N2 O1 (Pnma) by HSE06 => calculated minimum direct band gap 7.59 eV
Cu4 Nb5 Si4 (I4/m), (100)-oriented surface by r²SCAN => E_surf 2.32 J m-2
ordered Mg0.4Cd0.6Te0.2S0.8 (Cm), wavelength: 670, thickness: 2500, diameter: 30, bias: 5, gap: HSE06, bands: semilocal by HSE06, with r2SCAN's spin-orbit correction => calculated photodiode band gap 1.82 eV
Al4 Cd1 O7 (C2/c) by r2SCAN0 => magnetic moment per atom 0.00 Bohr magnetons per atom
In1 Sn2 Y1 (Cmmm), (111)-oriented surface by r²SCAN => E_surf 0.75 J m-2
Pd6 Te1 (R-3m) by r²SCAN => E_f -0.14 eV per atom
Ga5 Sb3 Sn1 Te1 (P1), temperature: 300, mass of: Ga, mass: 114.8 by Boltzmann equation in r2SCAN+rVV10, with Ga's mass set to 114.8 => Tr(κph)/3 at T = 300 K from the phonon Boltzmann equation at the r2SCAN level, with one atomic species assigned a different mass 9.91 W/(m·K), largest eigenvalue of κ_lat (r2SCAN, phonon BTE, T = 300 K, one element's mass altered) 10.09 W/(m·K), lowest directional κL at 300 K (r2SCAN, phonon BTE, mass of one element altered) 9.71 W/(m·K), ratio of maximum to minimum directional lattice thermal conductivity at 300 K from the Boltzmann transport equation with r2SCAN and an altered atomic mass for one element 1.04, r2SCAN BTE isotope-pure κph at T = 300 K, averaged over directions, with one element assigned a different mass 10.07 W/(m·K), average frequency-normalised phonon broadening at 300 K from Boltzmann transport in r2SCAN with a modified mass for one element 0.90 %
ordered Zr0.5Ti0.5Si (Pmn21) by r²SCAN => E_f -0.87 eV per atom
beta-GeSe2 by r2SCAN+rVV10 => magnetic moment per atom 0.00 Bohr magnetons per atom
Ir2 Sb1 Sn1 (Pmc21) by r2SCAN+rVV10 => calculated bandgap 0.00 eV
C4 F6 Hg1 (P-1) by BSE on r2SCAN => linear dichroism in F K-edge XAS 6.18 Mb, redshift of the first fluorine K-edge peak from the conduction band onset by the Bethe-Salpeter equation 3.1 eV
ordered CdTe0.25Se0.75 (Pmm2) by AMSET without the carriers' screening of phonons (r2SCAN's bands fitted to HSE06's, with spin-orbit coupling) => hole mobility at 600 K (AMSET) 14 cm² V⁻¹ s⁻¹, (S²σ)_max for hole doping (AMSET, T = 600 K) 5.8 μW/(cm K²), thermoelectric power from AMSET for 10¹⁹ holes/cm³ at 600 K 368 μV K⁻¹, figure of merit zT at 600 K and optimal hole doping, using an assumed value of κl 0.28, hole mobility μh at 600 K along the second-highest-mobility axis (AMSET) 8 cm² V⁻¹ s⁻¹, polar optical phonon scattering rate of holes in the pure crystal at 600 K 187.5 per ps
stannite Cu2HgGeTe4 by HSEsol => atomic volume 27.8 Å³ per atom
Al2 F2 Ge1 O4 (Pnma) by HSE06 => magnetic moment per atom 0.00 Bohr magnetons per atom
Au1 Zn3 (Pm-3n) by r²SCAN => E_f -0.18 eV per atom; vs observed: formation enthalpy -93.8 kJ/mol (298 K)
In3 O4 (Fd-3m) by Boltzmann equation in r2SCAN => mean relative phonon linewidth at 300 K (BTE, r2SCAN) 14.56 %